First-principles data

HSE06 on r2SCAN+rVV10 geometries predicts that cubic zincblende Al0.83Sc0.17N having O on 12.5% of its anion sites and compensating vacancies on 4.17% of its cation sites (cell and ions relaxed to zero stress, single Al38Sc8N42O6 SQS cell) (remark: not checked against measurements) has an energy relative to the wurtzite phase of 75.0 meV per formula unit. r2SCAN+rVV10 gives the removal of one surface atom as MoF5(g) on initially unpassivated molybdenum (110) surface with fluorine adsorbed to an areal density of 21.5 atoms/nm² (0.84 nm² surface cell) (remark: not checked against measurements; a rebuilt layer, which a real surface needn't reach; an upper bound) an energy cost of removal at the easiest site found, with any ligands abstracted from the surface of 0.88 eV. r2SCAN gives an In atom (neighbours O at 2.10, 2.11, 2.12, 2.15 and 2.21 Å; nearest metal Ga at 3.00 Å; 2.42 Å from the defect) at an O vacancy (charge +1; the missing O was bonded to 2 In and 2 Zn; nearest metals In at 2.1 Å, Zn at 2.4 Å, In at 2.4 Å, Zn at 2.8 Å and Zn at 3.8 Å) in a-InGaZnO4 (remark: a learned potential made the glass; it may ionize in a larger cell; this form is never the stable one in HSE06) a N_s↑ − N_s↓ in the atom's PAW sphere of 0.006 electrons, a p component of the local spin magnetization in the PAW sphere of 0.002 electrons and an atomic d spin population ρ_d within the PAW radius of 0.002 electrons. r2SCAN+rVV10 gives the 180° domain wall on the (10-10) plane in wurtzite BeO (zigzag 180° wall with IDB* atomic structure, +2% biaxial strain ⊥ P_s) (remark: this method missed its lab check) a wall-normal expansion of 3 pm.